When orthorhombic Ag5InSn2 (Pmm2, No. 25) (pressurized to 2 GPa) is calculated with PBE+D3(BJ), the DOS near E_F (about ±0.2 eV) is 0.282 states/eV per atom.
When trigonal MgZnO2 (P3m1, No. 156) is calculated with PBEsol+D3, the mean atomic volume is 11.8 Å³ per atom.
When rhombohedral Ta3MoO6 (R3, No. 146) is calculated with PET-OMat-S (machine-learned potential) (remark: without LO-TO splitting), the top zone-centre optical mode is 592 cm^-1.
We ran GGA-PBEsol on monoclinic Mo3CrN4 (C2/m, No. 12) (pressurized to 10 GPa) and found that its mean atomic volume is 9.1 Å³ per atom.